transition-state theory on ωB97M-V//r²SCAN+rVV10 run on amorphous Si3N4 surface with 4.3 NH2 nm⁻² and 4.3 NH nm⁻², HfCl4 adsorbed on a full inhibitor layer of 2,2,6,6-tetramethyl-3,5-heptanedione (enol) (bound by Hthd + NH2* → C11H19O2* + NH3; 1.7 per nm²), less one molecule per cell,, 1.16 nm² periodic slab model (remark: not checked against measurements; one patch of a glass that a learned potential made; the reference layer relaxed to a lower form; the slab has a lower form; with estimated vibrations) finished: Arrhenius E_a for molecular desorption at 250 °C = 2.24 eV, log10(k_des/s⁻¹) for molecular desorption at 150 °C = -8.7, log10(k_des/s⁻¹) for molecular desorption at 250 °C = -3.6, log10(k_des/s⁻¹) for molecular desorption at 350 °C = -0.1
transition-state theory on r²SCAN+rVV10 run on clean W(110), MoOCl4 adsorbed on a full inhibitor layer of butanal (bound by butanal → C4H7O* + ½ H2; 4.0 per nm²), less one molecule per cell,, 1.48 nm² periodic slab model (remark: not checked against measurements; with estimated vibrations) finished: Arrhenius E_a for molecular desorption at 400 °C = 3.83 eV, log10(ν_des / s⁻¹) for desorption of the intact molecule at 400 °C = 18.0, log10(k_des/s⁻¹) for molecular desorption at 250 °C = -19.0, log10(k_des/s⁻¹) for molecular desorption at 400 °C = -10.7, log10(k_des/s⁻¹) for molecular desorption at 550 °C = -5.5